Calculated properties

| Formula | Symmetry | System | Method | Result |
|---|---|---|---|---|
| Al<sub>4</sub>P<sub>3</sub>As | Amm2 | under biaxial strain of -4.5% in the (010) plane | GFN1-xTB (tight binding) | volume per atom 20 Å3/atom |
| La<sub>4</sub>Ge<sub>2</sub>Br<sub>3</sub>Cl | Cm | - | rVV10 | hole effective mass m<sub>h</sub>* harmonically averaged over directions 0.838 m0 |